Computed values

Mo2CrS2Se4 (space group P3m1) / hybrid DFT (HSE06) (remark: not the ground state; doubtful) / computed electronic band gap: 0.00 eV
triclinic AgAlCl3Br (space group P1) / evGW0@r²SCAN / computed electronic band gap: 6.46 eV